We ran GGA-PBEsol on a 2D sheet of ordered In0.5Ga0.5Se (-0.75% biaxial strain in its plane) (remark: doubtful) and found that its CBM depth below vacuum is 4.1 eV.
We ran GGA-PBE on hexagonal IrCoGe [#194] and found that its electronic density of states near the Fermi level (within about 0.2 eV) is 0.687 states/eV per atom.
We ran PET-OMat-S (machine-learned potential) on RbLaSi4 [Pmmm] and found that its E_form is -0.2 eV per atom.
We ran GGA-PBEsol on Sr2SnZrO6 [P4/mmm] and found that its calculated band-gap energy is 3.6 eV.
When antiferrodistortive strontium titanium oxide (+2% uniaxial strain along [001]) is calculated with r²SCAN, the strain energy is 3.788 meV per atom and the σ (uniaxial, tension positive) is 4.974 GPa.
We ran GGA-PBE on Ba2SnTiO6 [P4/mmm] (-2% biaxial strain in the (001) plane) and found that its calculated band-gap energy is 1.8 eV.
We ran r²SCAN on bulk Janus 3R-MoSSe (-2% uniaxial strain along [11-20]) and found that its directional harmonic mean hole mass ⟨1/mh*⟩⁻¹ is 0.771 m_e.
We ran CHGNet 0.3.0 (machine-learned potential) on tetragonal SrFe2TiO6 [#123] and found that its cell volume per atom is 11 A^3/atom.
When B5NP2As2 [R3m] is calculated with GGA-PBEsol, the cell volume per atom is 11 A^3/atom.
When orthorhombic NaLiFe2F6 [#38] (+2% uniaxial strain along [001], other dimensions held) is calculated with GGA-PBEsol, the average nearest-neighbor distance is 2.078 Å, the d_min(Fe–first shell) is 2.051 Å and the largest Fe–ligand distance in the first coordination shell is 2.083 Å.
We ran GGA-PBEsol on a sheet of Fe2SbPSe6 and found that its net magnetization is 0.2 Bohr magnetons per atom.
We ran GGA-PBEsol on orthorhombic ordered NbAs0.25P0.75 [#25] (+1% biaxial strain in the (001) plane) and found that its electronic density of states near the Fermi level (within about 0.2 eV) is 0.144 states/eV per atom, its strain energy is 3.493 meV per atom and its average in-plane stress (tensile positive) is 3.695 GPa.
We ran PET-OMat-S (machine-learned potential) on HfGe2NbO8 [C222] (-2.4% uniaxial strain along [010]) and found that its cell volume per atom is 13 A^3/atom.
When cubic lithium metatantalate (LiTaO3) [#221] is calculated with GGA-PBE, the ρ is 6.346 g cm⁻³, the average nearest-neighbor distance is 2.140 Å, the cell length a is 3.952 Å and the ⟨dNN⟩ (Li site, 12-fold coordination) is 2.794 Å. In the lab, LiTaO3 (3m, R3c) shows a density of 7.45 g/cm³ (single crystal).
When YFeNi4Se8 [F-43m] is calculated with GGA-PBE, the electronic density of states near the Fermi level (within about 0.4 eV) is 0.606 states/eV per atom, the DOS spin polarization near EF is 33.48 % and the largest single-site spin moment (m_max) is 2.886 μ_B.
We ran GGA-PBEsol on cubic VCoSi [#216] and found that its CBM effective mass is 0.32 m_e.